Relaxed structures from a DFT study of the reaction N2H4* → 2 NH2* on Ir(211) precovered with 1.6 acac per nm²

They can include metastable forms and reference structures, such as a clean host or a free molecule. Learned potentials proposed many of the starting structures, and made any amorphous part.

A slab (C15H21Ir120O6), relaxed in rev-vdW-DF2 with the first 60 atoms held:
162
Lattice="13.643 0 0 -2.7286 13.3674 0 0 0 27.5" pbc="T T F"
Ir 6.822 0 6
Ir -0.273 1.337 6
Ir 6.276 2.674 6
Ir -0.819 4.01 6
Ir 5.73 5.347 6
Ir -1.364 6.684 6
Ir 5.184 8.02 6
Ir -1.91 9.357 6
Ir 4.639 10.694 6
Ir -2.456 12.031 6
Ir 2.183 0.446 6.788
Ir 8.732 1.782 6.788
Ir 1.637 3.119 6.788
Ir 8.186 4.456 6.788
Ir 1.091 5.792 6.788
Ir 7.64 7.129 6.788
Ir 0.546 8.466 6.788
Ir 7.094 9.803 6.788
Ir 0 11.139 6.788
Ir 6.549 12.476 6.788
Ir 11.187 0.891 7.575
Ir 4.093 2.228 7.575
Ir 10.642 3.565 7.575
Ir 3.547 4.901 7.575
Ir 10.096 6.238 7.575
Ir 3.002 7.575 7.575
Ir 9.55 8.912 7.575
Ir 2.456 10.248 7.575
Ir 9.004 11.585 7.575
Ir 1.91 12.922 7.575
Ir 0 0 8.363
Ir 6.549 1.337 8.363
Ir -0.546 2.674 8.363
Ir 6.003 4.01 8.363
Ir -1.091 5.347 8.363
Ir 5.457 6.684 8.363
Ir -1.637 8.02 8.363
Ir 4.912 9.357 8.363
Ir -2.183 10.694 8.363
Ir 4.366 12.031 8.363
Ir 9.004 0.446 9.151
Ir 1.91 1.782 9.151
Ir 8.459 3.119 9.151
Ir 1.364 4.456 9.151
Ir 7.913 5.792 9.151
Ir 0.819 7.129 9.151
Ir 7.367 8.466 9.151
Ir 0.273 9.803 9.151
Ir 6.822 11.139 9.151
Ir -0.273 12.476 9.151
Ir 4.366 0.891 9.938
Ir 10.914 2.228 9.938
Ir 3.82 3.565 9.938
Ir 10.369 4.901 9.938
Ir 3.274 6.238 9.938
Ir 9.823 7.575 9.938
Ir 2.729 8.912 9.938
Ir 9.277 10.248 9.938
Ir 2.183 11.585 9.938
Ir 8.732 12.922 9.938
Ir 13.342 1.335 10.717
Ir 6.251 2.672 10.714
Ir 12.796 4.008 10.718
Ir 5.705 5.348 10.715
Ir 12.244 6.675 10.718
Ir 5.155 8.021 10.725
Ir 11.703 9.354 10.718
Ir 4.61 10.687 10.719
Ir 11.155 12.021 10.719
Ir 4.063 13.359 10.717
Ir 6.519 12.468 11.449
Ir 2.143 0.44 11.455
Ir 8.701 1.781 11.454
Ir 1.614 3.119 11.452
Ir 8.165 4.454 11.45
Ir 1.059 5.785 11.459
Ir 7.613 7.125 11.458
Ir 0.508 8.456 11.463
Ir 7.07 9.804 11.459
Ir -0.029 11.138 11.46
Ir 11.19 0.88 12.267
Ir 4.091 2.232 12.258
Ir 10.647 3.569 12.298
Ir 3.556 4.903 12.298
Ir 10.107 6.224 12.336
Ir 3.017 7.539 12.303
Ir 9.559 8.909 12.29
Ir 2.461 10.244 12.261
Ir 9.013 11.585 12.333
Ir 1.916 12.955 12.296
Ir 6.551 1.34 13.127
Ir -0.528 2.672 13.12
Ir 6.004 4.022 13.111
Ir -1.091 5.349 13.133
Ir 5.471 6.687 13.139
Ir -1.631 8.017 13.118
Ir -2.168 10.696 13.12
Ir 4.358 12.028 13.137
Ir -2.722 13.356 13.117
Ir 4.92 9.362 13.154
Ir 8.953 0.43 13.757
Ir 1.876 1.762 13.763
Ir 8.397 3.127 13.762
Ir 1.307 4.467 13.768
Ir 7.898 5.79 13.779
Ir 0.805 7.13 13.786
Ir 7.336 8.464 13.766
Ir 0.252 9.798 13.779
Ir 6.789 11.165 13.78
Ir -0.262 12.487 13.789
Ir 10.83 2.206 14.533
Ir 3.737 3.543 14.533
Ir 2.628 8.919 14.503
Ir 2.095 11.536 14.505
Ir 4.291 0.879 14.584
Ir 10.298 4.863 14.561
Ir 3.209 6.232 14.559
Ir 9.732 7.566 14.563
Ir 9.211 10.242 14.589
Ir 8.63 12.935 14.565
H 6.975 8.041 16.218
H -1.428 9.418 16.219
H 0.15 2.055 16.287
H 6.714 3.424 16.285
O 11.845 0.257 16.395
O 4.766 1.621 16.395
C 11.704 1.612 16.401
C 4.623 2.976 16.391
O 9.991 8.022 16.492
C 10.084 9.371 16.537
C 10.326 2.137 16.584
C 3.241 3.495 16.587
O 10.236 4.548 16.631
O 3.168 5.905 16.629
C 8.931 10.222 16.735
H 12.792 3.441 16.81
H 5.71 4.81 16.796
H -2.12 10.977 16.77
H 9.616 1.357 16.89
C 12.921 2.351 16.889
H 2.543 2.712 16.911
C 5.836 3.721 16.879
C 11.459 9.886 16.868
H 9.183 11.231 17.082
C 10.073 3.438 17.211
C 2.98 4.795 17.204
C 7.57 9.843 17.244
C 7.106 8.408 17.257
H 7.857 7.748 17.715
O 6.857 10.736 17.689
H 6.141 8.348 17.774
H 13.112 2.073 17.942
H 6.018 3.452 17.936
H -1.957 9.603 17.912
H 1.363 4.484 18.547
H 8.551 3.004 18.633
C 9.555 3.462 18.616
C 2.411 4.828 18.589
H 9.49 4.492 18.986
H 2.429 5.848 18.989
H 10.188 2.85 19.276
H 2.949 4.138 19.256
